## PtCu5Al2 (Pbam)
r2SCAN meta-GGA results
CIE L*: 80
CIELAB red-green coordinate a*: 5
colour coordinate b*: 8
chroma in the CIE L*a*b* colour space: 9

## GeMoNi (Pnma, orthorhombic)
r2SCAN meta-GGA results
CIE L*: 78
CIELAB red-green coordinate a*: -1
colour coordinate b*: 4
chroma in the CIE L*a*b* colour space: 4

## Gd (Cmme, orthorhombic)
r2SCAN meta-GGA results
CIE L*: 78
CIELAB red-green coordinate a*: 1
colour coordinate b*: 6
chroma in the CIE L*a*b* colour space: 6

## Au2CuSi (Imm2, orthorhombic)
r2SCAN meta-GGA results
CIE L*: 83
CIELAB red-green coordinate a*: -1
colour coordinate b*: 2
chroma in the CIE L*a*b* colour space: 2

## AgAl4Ba2Ge3 (P-4m2, tetragonal)
r2SCAN meta-GGA results
CIE L*: 79
CIELAB red-green coordinate a*: -2
colour coordinate b*: 0.00
chroma in the CIE L*a*b* colour space: 2

## AlFe2GaNi2Ti2 (P-4m2, tetragonal)
r2SCAN meta-GGA results
CIE L*: 76
CIELAB red-green coordinate a*: 0.00
colour coordinate b*: 1
chroma in the CIE L*a*b* colour space: 1

## GaNb2Te4 (C2/m)
r2SCAN+rVV10 results
CIE L*: 70
CIELAB red-green coordinate a*: -1
colour coordinate b*: -2
chroma in the CIE L*a*b* colour space: 2

## As2LuNi4 (P4_2/mnm, tetragonal)
r2SCAN meta-GGA results
CIE L*: 75
CIELAB red-green coordinate a*: 3
colour coordinate b*: 5
chroma in the CIE L*a*b* colour space: 6

## AlCo2Zn (P4/mmm, tetragonal)
r2SCAN meta-GGA results
CIE L*: 75
CIELAB red-green coordinate a*: 4
colour coordinate b*: 0.00
chroma in the CIE L*a*b* colour space: 4

## HfMg2Pd2 (Cmmm, orthorhombic)
r2SCAN meta-GGA results
CIE L*: 76
CIELAB red-green coordinate a*: 7
colour coordinate b*: 8
chroma in the CIE L*a*b* colour space: 10

## Ca2ZnSn2 (C2/m)
r2SCAN meta-GGA results
CIE L*: 78
CIELAB red-green coordinate a*: 1
colour coordinate b*: -3
chroma in the CIE L*a*b* colour space: 3

## Fe3MnMo2 (P6_3/mmc, hexagonal)
r2SCAN meta-GGA results
CIE L*: 83
CIELAB red-green coordinate a*: 0.00
colour coordinate b*: 1
chroma in the CIE L*a*b* colour space: 1

## Sc5CoIn4 (P4/mmm)
r2SCAN meta-GGA results
CIE L*: 75
CIELAB red-green coordinate a*: -1
colour coordinate b*: -3
chroma in the CIE L*a*b* colour space: 3

## AuLaSb2 (I4/mmm, tetragonal)
r2SCAN+rVV10 results
CIE L*: 80
CIELAB red-green coordinate a*: -3
colour coordinate b*: -1
chroma in the CIE L*a*b* colour space: 3

## MnTa3 (P4/mmm, tetragonal)
r2SCAN meta-GGA results
CIE L*: 79
CIELAB red-green coordinate a*: 1
colour coordinate b*: 1
chroma in the CIE L*a*b* colour space: 1

## Pd3PtSb2 (Cmc2_1, orthorhombic)
r2SCAN meta-GGA results
CIE L*: 80
CIELAB red-green coordinate a*: 2
colour coordinate b*: 3
chroma in the CIE L*a*b* colour space: 4